Simulation summary

At the WC level, Al2Ni4ScTi [P4/mmm, #123] shows an average DOS within approximately ±0.2 eV of the Fermi level of 0.666 states/eV per atom. At the r²SCAN+D3(BJ)-ATM level, ZrNbWPd [Immm] (+2% uniaxial strain along [010], other dimensions held) shows an average DOS within approximately ±0.2 eV of the Fermi level of 0.804 states/eV per atom, a ΔE vs. the undeformed cell of 5.079 meV atom⁻¹ and an axial stress under uniaxial loading (tensile positive) of 4.589 GPa. According to HSE12s+SOC, HfMoTe6Zr [P3m1, #156] has an average DOS within approximately ±0.2 eV of the Fermi level of 0.209 states/eV per atom. At the optPBE-vdW level, Ge2Pd6Si [P-62m, #189] shows an average DOS within approximately ±0.2 eV of the Fermi level of 0.244 states/eV per atom. At the WC level, CrRh4 [I4/m, #87] (uniaxial [100] strain of +1%, laterally clamped) shows an average DOS within approximately ±0.2 eV of the Fermi level of 1.078 states/eV per atom, a near-EF spin polarization of 21.82 % and a largest atomic spin magnetic moment of 2.288 μ_B. At the LDA level, NbZn2Ag [P4/mmm] shows an average DOS within approximately ±0.2 eV of the Fermi level of 0.372 states/eV per atom and a Fermi velocity averaged over the Fermi surface of 6.206 10⁵ m/s. According to PBEsol, AuCo2La [R3m, #160] has an average DOS within approximately ±0.2 eV of the Fermi level of 0.683 states/eV per atom, a Fermi velocity averaged over the Fermi surface of 2.589 10⁵ m/s, a near-EF spin polarization of -31.10 %, a Voigt–Reuss–Hill shear modulus of 33.22 GPa, an E_Hill of 89.83 GPa and a C11 of 166.6 GPa. At the PBEsol level, B4Cr [Immm, #71] (+0.8% strain applied along the [100] axis) shows an average DOS within approximately ±0.2 eV of the Fermi level of 0.110 states/eV per atom, a ΔE vs. the undeformed cell of 0.672 meV atom⁻¹ and an axial stress under uniaxial loading (tensile positive) of 3.518 GPa. According to r²SCAN+rVV10, InLa3Mg2 [P4/mmm, #123] (remark: doubtful: the average over energy may be far from the value at the Fermi level itself, and can even change the other way) has an average DOS within approximately ±0.2 eV of the Fermi level of 1.138 states/eV per atom. According to HSE06, HfNZr2 [Immm, #71] (in the unit cell of Zr2TiN) has an average DOS within approximately ±0.2 eV of the Fermi level of 0.375 states/eV per atom and a Fermi velocity averaged over the Fermi surface of 4.970 10⁵ m/s. According to HSE06, SrRuP [P4/nmm] (-1.6% biaxial strain in the (001) plane) has an average DOS within approximately ±0.2 eV of the Fermi level of 0.434 states/eV per atom, a ΔE vs. the undeformed cell of 8.011 meV atom⁻¹ and a mean biaxial stress (tension positive) of -3.187 GPa. At the HSE06 level, La3OY [Pm-3m, #221] shows an average DOS within approximately ±0.2 eV of the Fermi level of 0.734 states/eV per atom, a Voigt–Reuss–Hill shear modulus of 27.76 GPa, an E_Hill of 70.87 GPa, a C11 of 75.74 GPa, a C12 of 41.42 GPa and a C44 of 38.32 GPa. At the HSE06+D3(BJ) level, 3R-NbS2 [R3m] (+3% shear strain between [11-20] and [0001]) shows an average DOS within approximately ±0.2 eV of the Fermi level of 0.699 states/eV per atom, a Fermi velocity averaged over the Fermi surface of 3.002 10⁵ m/s, a ΔE vs. the undeformed cell of 0.893 meV atom⁻¹ and a shear stress σs of 0.526 GPa. At the HSE06 level, SrAu2Ga [R-3m] shows an average DOS within approximately ±0.2 eV of the Fermi level of 0.401 states/eV per atom and a Fermi velocity averaged over the Fermi surface of 10.26 10⁵ m/s. According to r²SCAN-L, Nb3Ti [Fm-3m, #225] has an average DOS within approximately ±0.2 eV of the Fermi level of 1.877 states/eV per atom and a Fermi velocity averaged over the Fermi surface of 3.916 10⁵ m/s. At the rVV10 level, SnTe2 [P-3m1] shows an average DOS within approximately ±0.2 eV of the Fermi level of 0.638 states/eV per atom and a Fermi velocity averaged over the Fermi surface of 8.511 10⁵ m/s. At the PBEsol level, NbO4Rh [Cmmm, #65] shows an average DOS within approximately ±0.2 eV of the Fermi level of 0.280 states/eV per atom, a ħω_p (directional average) of 2.582 eV and a product of resistivity and electron mean free path, averaged over directions of 25.46 10⁻¹⁶ Ω m². According to SCAN, VTaC [R3m] has an average DOS within approximately ±0.2 eV of the Fermi level of 0.697 states/eV per atom and a Fermi velocity averaged over the Fermi surface of 2.767 10⁵ m/s. According to PBEsol, AlNbPd [P6_3/mmc, #194] (in the unit cell of NbPdGa) has an average DOS within approximately ±0.2 eV of the Fermi level of 0.670 states/eV per atom, a ħω_p (directional average) of 4.918 eV, an intraband plasma frequency ωp (E ∥ ab) of 3.532 eV, a Drude plasma energy ħω_p along the c axis of 6.899 eV, a product of resistivity and electron mean free path, averaged over directions of 9.792 10⁻¹⁶ Ω m² and a ρ0λ within the basal plane of 16.87 10⁻¹⁶ Ω m². At the LAK level, CuInPt2 [Pmmm, #47] shows an average DOS within approximately ±0.2 eV of the Fermi level of 0.250 states/eV per atom, a Fermi velocity averaged over the Fermi surface of 9.421 10⁵ m/s and an energy per atom referenced to the I4/mmm structure of 44.11 meV atom⁻¹. At the PBEsol level, OsTiTl2 [F-43m, #216] shows an average DOS within approximately ±0.2 eV of the Fermi level of 0.778 states/eV per atom and a Fermi velocity averaged over the Fermi surface of 2.774 10⁵ m/s. According to LDA, Pd5ScSi [P4/mmm, #123] has an average DOS within approximately ±0.2 eV of the Fermi level of 0.179 states/eV per atom. According to TM, AuCNb2 [P6_3/mmc, #194] has an average DOS within approximately ±0.2 eV of the Fermi level of 0.513 states/eV per atom. At the PBEsol level, BaLaNi2P2 [P-3m1, #164] shows an average DOS within approximately ±0.2 eV of the Fermi level of 0.407 states/eV per atom, a Voigt–Reuss–Hill shear modulus of 44.89 GPa, an E_Hill of 116.3 GPa, a C11 of 165.2 GPa, a C12 of 75.57 GPa and a C13 of 56.64 GPa. At the r2SCAN level, SrPt2Ag3 [P6/mmm] shows an average DOS within approximately ±0.2 eV of the Fermi level of 0.300 states/eV per atom, a ħω_p (directional average) of 5.623 eV, an intraband plasma frequency ωp (E ∥ ab) of 4.814 eV, a Drude plasma energy ħω_p along the c axis of 6.965 eV, a product of resistivity and electron mean free path, averaged over directions of 14.60 10⁻¹⁶ Ω m² and a ρ0λ within the basal plane of 18.80 10⁻¹⁶ Ω m². According to optB88-vdW, Ca2Co3FeP2Si2 [C2, #5] ((001)-plane biaxial strain: -2.4%) has an average DOS within approximately ±0.2 eV of the Fermi level of 0.493 states/eV per atom, a ΔE vs. the undeformed cell of 13.75 meV atom⁻¹ and a mean biaxial stress (tension positive) of -6.582 GPa. According to vdW-DF-cx, Au2SnZn [Fm-3m, #225] has an average DOS within approximately ±0.2 eV of the Fermi level of 0.381 states/eV per atom and a Fermi velocity averaged over the Fermi surface of 11.63 10⁵ m/s. At the LDA level, Nb5Ta2 [R-3m, #166] shows an average DOS within approximately ±0.2 eV of the Fermi level of 1.420 states/eV per atom. At the r²SCAN-L level, NZr [P-62m, #189] shows an average DOS within approximately ±0.2 eV of the Fermi level of 0.692 states/eV per atom. According to PBEsol, In3SbTe2 [Immm, #71] (under 2 GPa) has an average DOS within approximately ±0.2 eV of the Fermi level of 0.279 states/eV per atom. At the LDA level, C4SiTaTi2 [P3m1, #156] shows an average DOS within approximately ±0.2 eV of the Fermi level of 0.301 states/eV per atom. According to PBEsol, Ti3Zn [Pm-3n] has an average DOS within approximately ±0.2 eV of the Fermi level of 1.013 states/eV per atom, a Voigt–Reuss–Hill shear modulus of 71.09 GPa, an E_Hill of 178.8 GPa, a C11 of 238.6 GPa, a C12 of 65.26 GPa and a C44 of 62.25 GPa.